Simulation summary

At the DFT (r2SCAN) level, an O atom (bonded to 3 In; 3.36 Å from the defect) at interstitial H (charge -1; as H on metal; nearest metals Ga at 1.7 Å, Zn at 1.8 Å, Ga at 2.5 Å, In at 2.9 Å and In at 3.2 Å) in amorphous InGaZnO4 generated with a cooling rate of 3 K/ps (remark: not checked against measurements; a learned potential made the glass; usually not the lowest form at this charge; without the cell's charged background, about 0.2 eV higher per unit of positive charge; with the core hole its sign may differ) shows an initial-state ΔBE(O 1s) vs. the O mean in the defect-free film of -0.47 eV and a defect-induced initial-state shift in the O 1s binding energy of the same atom of 0.04 eV.